{"compound": "Ni2Ta", "space_group": "I4/mmm", "system": "(110) face, 6.7 Å film", "method": "DFT (PBEsol)", "density of states within about 0.2 eV of the Fermi level [states/eV per atom]": 0.659}
{"compound": "ordered Ga0.5Al0.5N", "system": "slab cut parallel to the (11-20) plane, about 8 Å thick", "method": "DFT (PBE)", "ionization potential [eV]": 5.68}
{"compound": "GaIn2PAs2", "space_group": "Imm2", "method": "DFT (PBEsol)", "remark": "doubtful: the k-points may have missed a band edge, or a crossing of bands", "calculated gap between filled and empty levels [eV]": 0.046}
{"compound": "ordered Hf0.2Zr0.4Ti0.4N", "space_group": "I4/mmm", "system": "(110) face, 4.5 Å film", "method": "DFT (PBE)", "density of states within about 0.2 eV of the Fermi level [states/eV per atom]": 0.556}
{"compound": "CdZnSSe", "space_group": "Pmm2", "system": "neutral Zn-on-Cd antisite, under +0.75% of biaxial strain in the (100) plane ({100} on the underlying tetragonal axes), 32-atom cell, from the pure elements", "method": "PET-OMAD-S (machine-learned potential)", "formation energy [eV]": -0.22}
{"compound": "B2 IrAl", "space_group": "Pm-3m", "method": "DFT (PBEsol)", "remark": "doubtful", "density of states within about 0.4 eV of the Fermi level [states/eV per atom]": 0.251}
{"compound": "Ta3WO8", "space_group": "Cmmm", "method": "PET-OMat-S (machine-learned potential)", "volume [Å³/atom]": 12.2}
{"compound": "Ta2TiC3", "space_group": "Immm", "system": "(001) surface, 4.7 Å film", "method": "r2SCAN meta-GGA", "surface energy [J/m2]": 4.08}